According to revTPSS, TiW2NbSi4 in Pmm2, No. 25 (under uniaxial strain of +1.6% in the [100] direction) has a D(E) averaged from about 0.2 eV below to about 0.2 eV above EF of 0.482 states/eV per atom.

According to GW (G0W0 from PBEsol), ordered Mg0.5Zn0.5O in R3m, No. 160 ((0001) in-plane biaxial strain of +1%) has a theoretical band gap of 3.20 eV. Experimentally, Mg0.5Zn0.5O (alloy) has a band gap of 4.5 eV (film).